We ran r²SCAN+rVV10 on a surface O atom (bonded to 3 Hf; 3.9 Å below the adsorbate-free surface's top heavy atom) beside intact adsorbed ZrCp(NMe2)3 on amorphous HfO2 with 6.7 OH per nm² (coverage 0.84 per nm²) (remark: one small patch, and a learned potential made the glass; a bond of the surface opens) and found that its minimum O–Hf bond length is 1.99 angstrom and its longest O–Hf bond length is 2.18 angstrom.